InGa5As5Sb (space group P3m1, trigonal) by HISS -> calculated band gap 0.69 eV
Tl3NbO4 (space group Imm2, orthorhombic) by DFT-HSE06 -> calculated band gap 3.35 eV
CaNa2SiSTe3 (space group Cm, monoclinic) by DFT-HSE06 -> calculated band gap 1.86 eV
Sr2Ca2Mg2AsP3 (space group Cm, monoclinic), +1.5% [001]/[010] shear strain by TPSS -> calculated band gap 1.16 eV
SnGeO3 (space group R3m), on the lattice of ZnGeO3 by DFT-HSE06 -> calculated band gap 1.44 eV
HgGaBr4 (space group P-1), at 6 GPa by evGW0@PBEsol -> calculated band gap 3.91 eV
T′-La2CuO4, biaxial ε∥ = +2%, (001) plane by DFT-r2SCAN -> calculated band gap 0.00 eV
KMgCuS2 (space group P2/c, monoclinic), at a pressure of 1.5 GPa by DD-RSH-CAM -> calculated band gap 4.64 eV
ordered Hf0.5Ti0.5N (space group I4_1/amd, tetragonal) by LDA+SOC -> calculated band gap 0.00 eV
Rh2PdZn3 (space group P4/mmm, tetragonal), biaxial ε∥ = +0.5%, (100) plane by DFT-HSE06 -> calculated band gap 0.00 eV
AgAl3 (space group P2/c, monoclinic) by LAK -> calculated band gap 0.00 eV
TiSn3Te3S5 (space group Pm, monoclinic) by DFT-HSE06 -> calculated band gap 0.00 eV